Simulation summary

adsorbed CHOH on the rhodium (111) surface already bearing 1.9 methylcyclopentadienyl groups per square nanometer, surface cell area 1.57 nm² / optB88-vdW//rev-vdW-DF2 (remark: the same calculation in rev-vdW-DF2 missed its lab check on clean surfaces; the clean surface's cell may differ in width) / weakening of adsorption relative to the clean surface (positive if weaker): -0.03 eV
Ru(chd)(CO)3 adsorbed on Ru(10-15) precovered with 5.9 NH per nm², 1.69 nm² cell, chd: 1,3-cyclohexadiene / r2SCAN+rVV10//rev-vdW-DF2 (remark: the same calculation in rev-vdW-DF2 missed its lab check on clean surfaces; the layer rearranges into a higher form than its reference, and a lower one may exist; an adsorbed state may be short-lived; it may split as it lands; the search may have missed a lower arrangement of the layer; it binds differently on the clean surface) / weakening of adsorption relative to the clean surface (positive if weaker): 1.85 eV